Computed values

crystal	system	method	greatest force pulling the Cl back [eV/Å]	rise of the Cl at the greatest force [Å]	angle of its flight from the normal (as the Cl comes clear) [degrees]	kinetic energy of its lateral motion (as the Cl comes clear) [eV]	kinetic energy of the slab (as the Cl comes clear) [eV]	largest displacement in the slab (as the Cl comes clear) [Å]
initially bare TiN(111), ending in Ti, then modified (N replaced by 3 Cl: 3.2 per nm²)	recoil ejection of Cl from the surface, kick along the outward normal to the Cl atom, which has 3 Cl-Ti bonds to the surface and is outermost, 0.93 nm² cell at 0 K, one trajectory after a recoil of 5.047 eV	r²SCAN molecular dynamics	2.05	0.78	4	0.00	0.30	0.47